Calculated properties

rev-vdW-DF2 gives a sheet of HfZrTiTe6 (Cm) (1 layer) a density of states within about 0.2 eV of the Fermi level of 0.364 states/eV per atom.
GGA-PBEsol predicts that a (100)-oriented Ti₄NbGa₃ surface (I4/mmm) (6.5 Å film) has a density of states within about 0.2 eV of the Fermi level of 1.129 states/eV per atom.
SOGGA gives a (100)-oriented Fe₅B₂ surface (Cmmm) (7.2 Å film) a density of states within about 0.2 eV of the Fermi level of 0.851 states/eV per atom, a spin polarisation near the Fermi level of -43.12 % and a largest spin moment on one atom of 2.919 μB.
GGA-PBEsol gives Co₄Zn (I4/m) a density of states within about 0.2 eV of the Fermi level of 1.131 states/eV per atom, a spin polarisation near the Fermi level of -66.11 %, a shear modulus (Hill average) of 86.57 GPa, a Young's modulus (Hill average) of 228.3 GPa, an elastic constant C11 of 306.3 GPa and an elastic constant C12 of 145.8 GPa.
GGA-PBEsol gives TaWMo₃ (Cm) a density of states within about 0.2 eV of the Fermi level of 0.469 states/eV per atom.
r²SCAN gives a (0001)-oriented Mn₃Sn surface (P6₃/mmc) (8.5 Å film) a density of states within about 0.2 eV of the Fermi level of 0.881 states/eV per atom, a spin polarisation near the Fermi level of -43.53 % and a largest spin moment on one atom of 3.604 μB.
r²SCAN gives a (110)-oriented TiNbRu₂ surface (P4/mmm) (8.6 Å film) (remark: doubtful) a density of states within about 0.2 eV of the Fermi level of 0.695 states/eV per atom.
r²SCAN+rVV10 gives a (112̄0)-oriented Hf₂CSb surface (R3̄m) (10.1 Å film) a density of states within about 0.2 eV of the Fermi level of 0.487 states/eV per atom.
SCAN+rVV10 predicts that the (100) surface of Mn2Fe3Ni2 (C2/m) (14.8 Å film) (remark: not the ground state) has a density of states within about 0.2 eV of the Fermi level of 0.892 states/eV per atom, a spin polarisation near the Fermi level of -25.79 % and a largest spin moment on one atom of 3.301 μB.
SOGGA gives a (101)-oriented Y₄Ag surface (I4/mmm) (6.9 Å film) a density of states within about 0.2 eV of the Fermi level of 1.775 states/eV per atom.
r²SCAN predicts that a (112̄0)-oriented Hf₂ZrC₂N surface (P3̄m1) (9.8 Å film) has a density of states within about 0.2 eV of the Fermi level of 0.280 states/eV per atom.
GGA-PBEsol predicts that TiRh₅Ga₄ (P4/mmm) has a density of states within about 0.2 eV of the Fermi level of 0.443 states/eV per atom.
MVS predicts that a thin film exposing the (101) face of tungsten digermanide (about 12 Å thick, with As for the outermost Ge) has a density of states within about 0.2 eV of the Fermi level of 0.244 states/eV per atom.
WC gives a (110)-oriented SrCu₃Ge₂ surface (C2/m) (3.9 Å film) a density of states within about 0.2 eV of the Fermi level of 0.605 states/eV per atom.
HISS gives Ti₂MoSb (P4/mmm) a density of states within about 0.2 eV of the Fermi level of 0.451 states/eV per atom and a mean Fermi velocity of 5.221 10⁵ m/s.
rVV10 predicts that SrNiCu2 (R3m) has a density of states within about 0.2 eV of the Fermi level of 0.479 states/eV per atom and a mean Fermi velocity of 5.162 10⁵ m/s.
vdW-DF predicts that a 2D sheet of Hf₃ZrSeTe₇ (Cm) (1 layer) has a density of states within about 0.2 eV of the Fermi level of 0.189 states/eV per atom.
HSE gives TaMo (C2/m) a density of states within about 0.2 eV of the Fermi level of 0.538 states/eV per atom.
HISS+SOC predicts that LaScP (I4/mmm) has a density of states within about 0.2 eV of the Fermi level of 0.869 states/eV per atom.
GGA-PBEsol gives a thin film exposing the (001) face of Ta₃Mo (about 11 Å thick ({332} on the underlying cubic axes), with W for the outermost Ta) a density of states within about 0.2 eV of the Fermi level of 0.795 states/eV per atom.
r²SCAN predicts that the (100) surface of PdAu2Zn6 (C2/m) (4.2 Å film) has a density of states within about 0.2 eV of the Fermi level of 0.396 states/eV per atom.
optB88-vdW gives a (112̄0)-oriented SrInAlGe₂ surface (P3m1) (6.5 Å film) a density of states within about 0.2 eV of the Fermi level of 0.290 states/eV per atom.
HSE gives the (010) surface of UReB4 (Cmmm) (4.6 Å film) a density of states within about 0.2 eV of the Fermi level of 0.330 states/eV per atom.
HSE12 predicts that BaCuSn₃ (I4mm) has a density of states within about 0.2 eV of the Fermi level of 0.185 states/eV per atom.
GGA-PBEsol gives a (100)-oriented Sc₂Pt₂Ga surface (Immm) (6.3 Å film) a density of states within about 0.2 eV of the Fermi level of 0.975 states/eV per atom.
vdW-DF-cx predicts that the (110) surface of Sc4AsSe4 (I4/m) (18.0 Å film) has a density of states within about 0.2 eV of the Fermi level of 0.335 states/eV per atom.
r²SCAN+SOC gives a (100)-oriented Sc₅SeS₅ surface (C2/m) (16.4 Å film) a density of states within about 0.2 eV of the Fermi level of 0.362 states/eV per atom.
r²SCAN predicts that a (112̄0)-oriented La₂GaTe surface (R3̄m) (10.8 Å film) has a density of states within about 0.2 eV of the Fermi level of 0.629 states/eV per atom.
BLYP predicts that a (101) film of Y3Rh2Sn (about 10 Å thick (on the ordered crystal's own axes), with Ir for the outermost Rh) has a density of states within about 0.2 eV of the Fermi level of 0.624 states/eV per atom.
GGA-PBEsol predicts that a thin film exposing the (100) face of HfAgZn (about 8 Å thick (on the ordered crystal's own axes)) has a density of states within about 0.2 eV of the Fermi level of 0.839 states/eV per atom.
HSE03 gives a (100)-oriented V₂MoAu surface (P4/nmm) (9.2 Å film) a density of states within about 0.2 eV of the Fermi level of 0.648 states/eV per atom.
r²SCAN+SOC predicts that BaMgAuGa₂ (Imm2) has a density of states within about 0.2 eV of the Fermi level of 0.443 states/eV per atom.